DFT results

compound  symmetry  system  method  remark  result
Al<sub>2</sub>As<sub>2</sub>Ca  R-3m, #166  -  r²SCAN  -  calculated largest E<sub>g</sub> near the Fermi energy 0.486 eV; calculated energy of the lowest unoccupied state relative to the highest occupied state 0.486 eV
Al<sub>4</sub>GaInSb<sub>6</sub>  P1, #1  neutral Sb on the Al site (site 2 of 4), 24-atom cell  r²SCAN  -  mean radial shift ⟨Δr⟩ of the defect's first neighbours (negative if inward) 0.237 Å; maximum displacement of a host atom from its unrelaxed position 0.280 Å
RbSmSe2  R-3m  (11-20) surface, 4.3 Å film  PBEsol  -  net magnetization 1.25 Bohr magnetons per atom
ordered Mg<sub>0.2</sub>Cd<sub>0.8</sub>O(110) surface  I4/mmm, #139  6.9 Å film  HISS  doubtful: this k-mesh is coarse for a metal  ionization potential (IP) 5.63 eV
Co<sub>4</sub>Cr  I4/m, #87  -  PBEsol  doubtful  mean atomic volume 10.3 Å³ per atom
InPdPt  C2/m, #12  -  r²SCAN  -  minimum distance between any two atoms 2.743 Å
Al<sub>3</sub>Ru<sub>2</sub>Zn(101) surface  P4/mmm, #123  8.7 Å film  PBEsol  -  near-Fermi-level density of states (DOS, window half-width ≈ 0.2 eV) 0.439 states/eV per atom
Cd<sub>2</sub>HgS<sub>6</sub>Zn<sub>3</sub>  P3m1, #156  Ga-on-Zn substitution (site 1 of 3), 1 in 12  HSE06  doubtful  net magnetic moment of the simulation cell (spin only) 0.000 μ_B; max. atomic spin moment m<sub>s</sub> 0.000 μ_B